DFT results

Crystal & System & Functional & Remark & Effective screening length [Å] \\
\hline
a shorted capacitor of polar (Pca21) Hf0.5Zr0.5O2 (001) between Ti-ended TiN(111) electrodes & 8 cation planes thick, ordered alloy, rock-salt TiN strained to fit the film, abrupt single-domain model, polarization counted from cubic fluorite, with 1 O added for each outermost cation at its top interface, at the bottom electrode & r²SCAN+rVV10 & this method missed its lab check; a band edge is near the Fermi level in r2SCAN+rVV10, so carriers may spill into the film; includes any change in the interface's bonding & 0.048 \\